First-principles data

rev-vdW-DF2 run on Ir–F bond scission in IrF* to give Ir* and F* on O-modified Ir(111) (7.8 O adatoms per nm²), surface cell area 1.03 nm² (remark: the barrier may be too high, as the path starts above the reactants' lowest state) finished: length of the breaking Ir-F bond in the transition state = 2.92 Å, magnitude of the TS imaginary frequency with the slab atoms held fixed = 11 cm^-1, transition-state net Bader charge of the adsorbate = 0.34 e, zero-point energy contribution to the forward activation barrier = -0.02 eV